First-principles data

HSE06 gives SrSiF<sub>6</sub> (#166) a position of the strongest Raman peak above 50 cm⁻¹ (HSE06) of 679 cm⁻¹, a Raman scattering efficiency of the strongest peak above 50 cm⁻¹ (HSE06) of 16.1 10⁻⁹ per cm and steradian, a total Raman scattering efficiency above 50 cm⁻¹ (HSE06, LO modes excluded) of 30.7 10⁻⁹ per cm and steradian, a strongest-peak-to-total Raman area ratio A<sub>peak</sub>/A<sub>total</sub> (HSE06) of 52 % and an ω<sub>max</sub>(Γ) in HSE06 without LO-TO splitting of 731 cm⁻¹. HSE06 predicts that YAlO3 (Pnma) (remark: with a line 76% as strong at 290 cm⁻¹) has a position of the strongest Raman peak above 50 cm⁻¹ (HSE06) of 347 cm⁻¹.